First-principles data

Q: What does scalar-relativistic MP2 give for the Mg + Mn system (two neutral atoms in free space) (energies in the center-of-mass system, classical scattering by the repulsive branch of the lowest state identified) (remark: not checked against measurements; less sure, as one determinant describes the pair poorly)?
A: The momentum transfer cross-section σ_mt at a collision energy of 100 eV is 2.94 Å², the momentum transfer cross-section σ_mt at a collision energy of 300 eV is 1.64 Å², the momentum transfer cross-section σ_mt at a collision energy of 1000 eV is 0.743 Å² and the momentum transfer cross-section σ_mt at a collision energy of 3000 eV is 0.340 Å².

Task: estimate the optB88-vdW//r²SCAN+rVV10 result for the reaction N-H* + Ru(cymene)(chd) → N-Ru(chd)(cymene·H)* (Ru(cymene)(chd) = (1,3-cyclohexadiene)(p-cymene)ruthenium) on (3 NH2 + 1 NH3) per 4 top Al atoms on AlN(0001) (1.00 nm² surface unit cell) (remark: not checked against measurements; the path runs on past a lower product; the polar slab has an unscreened field).
Answer: ΔE, separated reactants → adsorbed products 0.93 eV

Q: What does PBEsol on HSE06 geometries give for Ga on Hf's site in HfZrO4 (Pc) (polar orthorhombic phase, Hf and Zr in alternate (001) planes, charge 0, spin 1/2, about C1 symmetry, nucleus: Ga with 6 O at 1.98 to 2.05 Å, part of the defect, 2.03 Å from the atom with the most spin) (remark: a lower, rearranged state exists)?
A: The ⁶⁹Ga nuclear quadrupole coupling eQV_zz/h is 11.3 MHz and the net unpaired spin inside the atomic Voronoi polyhedron is -0.007 electrons.

Task: estimate the ωB97M-V//ωB97X-D3(BJ) result for the gas-phase dissociation IrCp(CNMe)⁻ → Ir(CNMe)⁻ + Cp (CNMe: methyl isocyanide) (remark: not checked against measurements).
Answer: D(0 K) 3.92 eV